amorphous SiO2 with 4.1 OH per nm², reaction [C2H2N3]* + Mo(CO)6 → [C2H2N3]Mo(CO)5* + CO at a full inhibitor layer of 1,2,4-triazole (bound by triazole + OH* → C2H2N3* + H2O; 3.4 per nm²), 1.45 nm² cell, gas at 10 Pa
functional: transition-state theory on HSE06-D3(BJ)//r2SCAN+rVV10
remark: not checked against measurements; an unconfirmed saddle; one patch of a glass that a learned potential made; the slab has a lower form; with estimated vibrations
Arrhenius activation energy of the reaction from the adsorbed state (250 °C): 1.45 eV
log10 of the rate constant of the reaction from the adsorbed state in s⁻¹ (250 °C): -1.0
log10 of the reverse rate constant in s⁻¹ (250 °C): 4.2
log10 of the reaction probability per collision (250 °C): -12.4

NH2/NH-terminated amorphous Si3N4 (4.3 NH2/nm², 4.3 NH/nm²), reaction N-H* + HfCp(NMe2)3 → N-Hf(C5H5)(NMe2)2* + HNMe2 (HfCp(NMe2)3 = (cyclopentadienyl)tris(dimethylamido)hafnium) at a full inhibitor layer of CF3COOH (bound by CF3COOH + NH2* → C2O2F3* + NH3; 3.4 per nm²), less one molecule per cell,, surface cell area 1.16 nm², p = 10 Pa
functional: transition-state theory on optB88-vdW//r2SCAN+rVV10
remark: not checked against measurements; an unconfirmed saddle; its edge-sharing tetrahedra may be unusually reactive; one patch of a glass that a learned potential made; the slab has a lower form; with estimated vibrations
Arrhenius activation energy of the reaction from the adsorbed state (250 °C): 1.61 eV
log10 of the rate constant of the reaction from the adsorbed state in s⁻¹ (250 °C): -6.6
log10 of the reverse rate constant in s⁻¹ (250 °C): 11.3
log10 of the reaction probability per collision (250 °C): -14.2